SevenNet-0 (machine-learned potential) predicts that Al₅Ga (space group No. 12) has an E_f of 0.0 eV/atom.
PBE0@PBE predicts that Tl2SiF6 (space group Fm-3m) has a calculated direct band gap of 6.752 eV.
HSE06@PBE gives an ultrathin sheet of GeAs₂STe₃ (remark: doubtful: the step to a band edge, which was taken from another method's bands, may not hold here) a calculated direct band gap of 0.262 eV.
AM05 gives TaSi (space group No. 65) an electronic density of states near the Fermi level (within about 0.2 eV) of 0.409 states/eV per atom and an avg. Fermi velocity vF of 8.333 10⁵ m/s.